First-principles data

## an O vacancy near the interface of amorphous SiO2 on monolayer MoS2, 4.5 Å into the amorphous SiO2 from interface 1, total charge 0, reaction: Si-Si + a free H atom → Si• + H-Si, or a bridge of H
LC-ωPBE results
remark: one path at one site in one model; may include a change elsewhere in the stack; the start is hardly a minimum; not checked against measurements
ΔEIS vs. the neutral site and an isolated H atom: 0.13 eV

## unbroken Si-O bond near the interface between amorphous SiO₂ and β-Ga₂O₃(-201), 1.7 Å into the amorphous SiO2 from interface 1, total charge 0, reaction: Si-O + a free H atom → Si• + H-O
LC-ωPBE results
remark: one path at one site in one model; the bonds that change differ from those named; an end point may not be fully relaxed; the path dips below its start; the reactants have a lower arrangement; not checked against measurements
ΔEIS vs. the neutral site and an isolated H atom: 0.38 eV